compound, space group, system, theory, remark, result
YRhPdZn(110) surface, #216, slab thickness = 6.8 Å, r2SCAN+D3(BJ)-ATM, doubtful, electronic DOS in a window of about ±0.2 eV centered on the Fermi energy 0.473 states/eV per atom
Au2Al, #225, -, PBEsol, -, electronic DOS in a window of about ±0.2 eV centered on the Fermi energy 0.332 states/eV per atom; mean Fermi velocity ⟨vF⟩ 13.11 10⁵ m/s
Ti3Ru, Cmcm, "(010) surface, 13.3 Å film", r²SCAN, -, electronic DOS in a window of about ±0.2 eV centered on the Fermi energy 0.932 states/eV per atom
YScSb2(10-10) surface, #164, slab thickness = 14.5 Å, r2SCAN+SOC, -, electronic DOS in a window of about ±0.2 eV centered on the Fermi energy 0.122 states/eV per atom
LaYAgZn(110) surface, #216, slab thickness = 7.7 Å, PBEsol, -, electronic DOS in a window of about ±0.2 eV centered on the Fermi energy 1.150 states/eV per atom
VW8(100) surface, #139, slab thickness = 4.7 Å, r²SCAN, -, electronic DOS in a window of about ±0.2 eV centered on the Fermi energy 0.794 states/eV per atom
Zr2WSi2(100) surface, #127, slab thickness = 10.0 Å, PBEsol, -, electronic DOS in a window of about ±0.2 eV centered on the Fermi energy 0.794 states/eV per atom
Nb2V2C3(001) surface, #12, slab thickness = 14.9 Å, PBEsol, -, electronic DOS in a window of about ±0.2 eV centered on the Fermi energy 0.566 states/eV per atom
LaRuFeP2, I-4m2, "(100) surface, 9.8 Å film", PBEsol, -, electronic DOS in a window of about ±0.2 eV centered on the Fermi energy 0.769 states/eV per atom
RuInO4, -, "(001) surface slab, approximately 8 Å thick, indexed in the ordered unit cell, with Se on the outermost O sites", HSE06, -, electronic DOS in a window of about ±0.2 eV centered on the Fermi energy 0.213 states/eV per atom
CaIrO4, P21/c, "(010) surface, 7.7 Å film", r²SCAN, doubtful, electronic DOS in a window of about ±0.2 eV centered on the Fermi energy 0.198 states/eV per atom; spin polarization near EF 60.00 %
ZrNbAlC, #164, -, HSE06, -, electronic DOS in a window of about ±0.2 eV centered on the Fermi energy 0.263 states/eV per atom
Ba2Au5Ga(100) surface, #107, slab thickness = 13.0 Å, optB88-vdW, "doubtful: the cells may differ in a second way, such as a distortion that only some of them made, so their differences needn't come from the stated change", electronic DOS in a window of about ±0.2 eV centered on the Fermi energy 0.406 states/eV per atom
Nb2Ru3Al(110) surface, #123, slab thickness = 4.4 Å, WC, -, electronic DOS in a window of about ±0.2 eV centered on the Fermi energy 0.831 states/eV per atom
Mg4La2PtAg, Amm2, "(110) surface, 9.7 Å film", SCAN+rVV10, -, electronic DOS in a window of about ±0.2 eV centered on the Fermi energy 0.711 states/eV per atom
HfZr2C3(10-10) surface, #164, slab thickness = 8.5 Å, PBEsol, -, electronic DOS in a window of about ±0.2 eV centered on the Fermi energy 0.587 states/eV per atom